| Crystal | Symmetry | Case | Theory | Remark | Change in work function (Φ − Φ_clean) [eV] |
|---|---|---|---|---|---|
| Cu | Fm-3m | solute Mo on the (111) surface, unreconstructed, with the A step (close-packed, with a square microfacet), on the vicinal (557) surface with terraces 12.4 Å wide, one Mo per 7.6 Å of step, with Mo as an adatom on the terrace, in an fcc hollow | PBEsol | converged only to about 0.04 eV | -0.61 |